Computed values

Compound & Symmetry & Theory & Result \\
\hline
Gd2OS2 & P21/c & DFT-r2SCAN & band-gap shift per unit pressure -9.1 meV/GPa; calculated bandgap volume deformation potential α_V 0.84 eV; calculated direct band gap deformation potential ∂E_g,dir/∂ln V 0.77 eV; d(log moment)/d(log volume) 0.01; B 91.8 GPa \\
C5H10N2O6 & P21 & r2SCAN+rVV10 & band-gap shift per unit pressure 3.8 meV/GPa; calculated bandgap volume deformation potential α_V -0.06 eV; calculated direct band gap deformation potential ∂E_g,dir/∂ln V -0.09 eV; B 15.9 GPa \\
double perovskite Ba2YSbO6 & Fm-3m & DFT-r2SCAN & band-gap shift per unit pressure 80.7 meV/GPa; calculated bandgap volume deformation potential α_V -11.6 eV; calculated direct band gap deformation potential ∂E_g,dir/∂ln V -11.6 eV; B 144 GPa \\
2H-LaBr2 & - & r2SCAN+rVV10 & band-gap shift per unit pressure -41.1 meV/GPa; calculated bandgap volume deformation potential α_V 0.80 eV; calculated direct band gap deformation potential ∂E_g,dir/∂ln V 0.16 eV; d(log moment)/d(log volume) 0.02; B 19.5 GPa \\
MoScLaO6 & P312 & DFT-r2SCAN & band-gap shift per unit pressure 7.0 meV/GPa; calculated bandgap volume deformation potential α_V -0.91 eV; calculated direct band gap deformation potential ∂E_g,dir/∂ln V -0.38 eV; B 130 GPa \\
MnSb2O6 & P321 & r2SCAN+U & band-gap shift per unit pressure 0.6 meV/GPa; calculated bandgap volume deformation potential α_V -0.09 eV; calculated direct band gap deformation potential ∂E_g,dir/∂ln V -0.09 eV; d(log moment)/d(log volume) 0.04; B 156 GPa \\
Cs3ReO5 & Cmcm & DFT-r2SCAN & band-gap shift per unit pressure 3.9 meV/GPa; calculated bandgap volume deformation potential α_V -0.12 eV; calculated direct band gap deformation potential ∂E_g,dir/∂ln V 0.07 eV; B 31.2 GPa \\
FeAlTiO5 & Cmc21 & r2SCAN+U & band-gap shift per unit pressure -1.5 meV/GPa; calculated bandgap volume deformation potential α_V 0.31 eV; calculated direct band gap deformation potential ∂E_g,dir/∂ln V 0.18 eV; d(log moment)/d(log volume) 0.05; B 200 GPa \\